Q: What does r2SCAN+rVV10 give for MnTaSe3 (No. 11) (remark: doubtful: it relaxed to a cell whose proportions differ from the given one's by over 8%)?
A: The theoretical band gap is 0.0 eV.

Q: What does LDA give for V3Al2 (No. 127) (at a pressure of 10 GPa)?
A: The volume is 13 Å³ per atom.

Task: estimate the LDA+SOC result for tetragonal tin(II) oxide (uniaxial strain ∥ [110]: +1.2%) (remark: doubtful: the gap is so narrow that the bands may be crossed or inverted).
Answer: theoretical smallest direct gap 1.842 eV
Experimentally, unstrained SnO (P4/nmm) has a smallest direct gap of 2.27 eV.

Q: What does SCAN+rVV10 give for SrNbF6 (No. 225) (uniaxial strain ∥ [110]: -3.6%)?
A: The volume is 21 Å³ per atom.